| formula | symmetry | theory | result |
|---|---|---|---|
| CrGaCs2F6 | #225 | r²SCAN+U | E above hull 77 meV/atom; density 4.65 g cm⁻³ |
| MnMoSe4 | P-6m2 | r²SCAN+rVV10 | net magnetization 0.00 Bohr magnetons per atom |
| ZnAuLa2 | #51 | r2SCAN | La 5d orbital occupancy per atom 2.4; mean energy of the filled lanthanum 5d states measured from the Fermi level -1.96 eV; La 4f orbital occupancy per atom 0.2; mean energy of the filled lanthanum 4f states measured from the Fermi level -1.52 eV; Au 5d orbital occupancy per atom 9.5; mean energy of the filled gold 5d states measured from the Fermi level -4.94 eV |
| FrTlMnCl4 | P21/m | r²SCAN+U+rVV10 | V/N 31.2 Å³/atom |
| Pd2NbTi3 | #123 | r2SCAN | Ti 3d partial density of states at the Fermi level per eV per Ti atom 1.46; Nb 4d partial density of states at the Fermi level per eV per Nb atom 0.94; Pd 4d partial density of states at the Fermi level per eV per Pd atom 0.34 |
| AlZn4Cu2 | #65 | r2SCAN | worst-axis ρ0λ 14.0 ×10⁻¹⁶ Ω m² |
| Np3SrK4O12 | #229 | r2SCAN | abs(m_spin) on Np (SOC) 0.88 μB |
| CuV3Ta2 | #194 | r2SCAN | lightness (L*) 80; a* -3; yellowness (b*) 3; colour coordinate C* (CIELAB) 4 |